First-principles data

Crystal  Space group  Method  B0 [GPa]
monoclinic Mg6Se4TeS  Cm  SevenNet-0 (machine-learned potential)  44
monoclinic Ba8AuIn2  C2/m  DFT (PBEsol)  17
orthorhombic MgHfTiAg  Cmm2  DFT (PBEsol)  88
tetragonal WMoGe2Si2  P4/mmm  PET-OMAD-S (machine-learned potential)  193